Simulation summary

Task: estimate the DFT-r2SCAN result for Al_{i} diffusion in Si (path: the lowest for long-range travel, charge +1) (remark: a rival form or path lies close; this method missed its lab check).
Answer: lowest principal value of the elastic dipole difference, saddle point minus orientation-averaged ground state (positive = expansive) -2.9 eV, ΔP_2 (ΔP_1 ≤ ΔP_2 ≤ ΔP_3), principal values of the saddle-point elastic dipole minus the orientation-averaged ground-state dipole, positive = expansive -1.5 eV and max. principal value of the migration dipole tensor, transition state minus orientational average of the ground state (> 0 for expansion) 7.8 eV

Task: estimate the DFT-PBEsol result for Li_{i} diffusion in theta-Al2O3 (space group #12) (path: the lowest for long-range travel along one line, charge +1) (remark: not checked against measurements).
Answer: lowest principal value of the elastic dipole difference, saddle point minus orientation-averaged ground state (positive = expansive) -2.3 eV, ΔP_2 (ΔP_1 ≤ ΔP_2 ≤ ΔP_3), principal values of the saddle-point elastic dipole minus the orientation-averaged ground-state dipole, positive = expansive -0.5 eV and max. principal value of the migration dipole tensor, transition state minus orientational average of the ground state (> 0 for expansion) 4.9 eV

Task: estimate the DFT-r2SCAN result for vacancy-mediated Nb diffusion on the Hf sublattice in monoclinic HfO2 (path: the lowest for long-range travel along one line, charge -3) (remark: a rival form or path lies close; not checked against measurements).
Answer: lowest principal value of the elastic dipole difference, saddle point minus orientation-averaged ground state (positive = expansive) -7.7 eV, ΔP_2 (ΔP_1 ≤ ΔP_2 ≤ ΔP_3), principal values of the saddle-point elastic dipole minus the orientation-averaged ground-state dipole, positive = expansive 8.4 eV and max. principal value of the migration dipole tensor, transition state minus orientational average of the ground state (> 0 for expansion) 13.2 eV

Q: What does DFT-PBEsol give for vacancy-mediated Cu diffusion on the Pt sublattice in Pt (path: the lowest for long-range travel) (remark: a rival form or path lies close; this method missed its lab check)?
A: The lowest principal value of the elastic dipole difference, saddle point minus orientation-averaged ground state (positive = expansive) is 0.0 eV, the ΔP_2 (ΔP_1 ≤ ΔP_2 ≤ ΔP_3), principal values of the saddle-point elastic dipole minus the orientation-averaged ground-state dipole, positive = expansive is 1.3 eV and the max. principal value of the migration dipole tensor, transition state minus orientational average of the ground state (> 0 for expansion) is 9.6 eV.

Task: estimate the DFT-HSE06 result for As_{i} diffusion in c-In2O3 (path: the lowest for long-range travel, charge +3) (remark: a rival form or path lies close; not checked against measurements).
Answer: lowest principal value of the elastic dipole difference, saddle point minus orientation-averaged ground state (positive = expansive) -1.2 eV, ΔP_2 (ΔP_1 ≤ ΔP_2 ≤ ΔP_3), principal values of the saddle-point elastic dipole minus the orientation-averaged ground-state dipole, positive = expansive 7.6 eV and max. principal value of the migration dipole tensor, transition state minus orientational average of the ground state (> 0 for expansion) 9.9 eV

Task: estimate the DFT-HSE06 result for vacancy-mediated Al diffusion on the B sublattice in c-BN (path: the lowest for long-range travel, charge -3) (remark: a rival form or path lies close; not checked against measurements).
Answer: lowest principal value of the elastic dipole difference, saddle point minus orientation-averaged ground state (positive = expansive) -8.6 eV, ΔP_2 (ΔP_1 ≤ ΔP_2 ≤ ΔP_3), principal values of the saddle-point elastic dipole minus the orientation-averaged ground-state dipole, positive = expansive -4.8 eV and max. principal value of the migration dipole tensor, transition state minus orientational average of the ground state (> 0 for expansion) 14.8 eV

Task: estimate the DFT-HSE06 result for vacancy-mediated Ca diffusion on the Ga sublattice in GaN (path: the lowest for long-range travel within one plane, charge -4) (remark: the pair may not be bound; a rival form or path lies close; not checked against measurements).
Answer: lowest principal value of the elastic dipole difference, saddle point minus orientation-averaged ground state (positive = expansive) -12.2 eV, ΔP_2 (ΔP_1 ≤ ΔP_2 ≤ ΔP_3), principal values of the saddle-point elastic dipole minus the orientation-averaged ground-state dipole, positive = expansive -4.5 eV and max. principal value of the migration dipole tensor, transition state minus orientational average of the ground state (> 0 for expansion) 5.9 eV

Task: estimate the DFT-HSE06 result for Cu_{i} diffusion in anatase TiO2 (path: the lowest for long-range travel, charge +2) (remark: the supercell may bias an open shell's anisotropy; not checked against measurements).
Answer: lowest principal value of the elastic dipole difference, saddle point minus orientation-averaged ground state (positive = expansive) -5.7 eV, ΔP_2 (ΔP_1 ≤ ΔP_2 ≤ ΔP_3), principal values of the saddle-point elastic dipole minus the orientation-averaged ground-state dipole, positive = expansive 1.7 eV and max. principal value of the migration dipole tensor, transition state minus orientational average of the ground state (> 0 for expansion) 7.3 eV